MgHgS2 (space group P-4m2, No. 115), biaxial ε∥ = +1%, (001) plane; PBEsol; lowest zone-centre optic mode frequency (negative when imaginary) 54.62 cm-1; mean κ_lat (T = 300 K) 2.865 W m⁻¹ K⁻¹; κ_lat ⊥ c at 300 K 3.411 W m⁻¹ K⁻¹; lattice thermal conductivity in the c direction at 300 K 1.775 W m⁻¹ K⁻¹; mean κ_lat of the monoisotopic crystal at T = 300 K 2.901 W m⁻¹ K⁻¹
fluorite-type BaCl2; PBEsol; lowest zone-centre optic mode frequency (negative when imaginary) 132.2 cm-1; mean κ_lat (T = 300 K) 3.270 W m⁻¹ K⁻¹; mean κ_lat of the monoisotopic crystal at T = 300 K 3.304 W m⁻¹ K⁻¹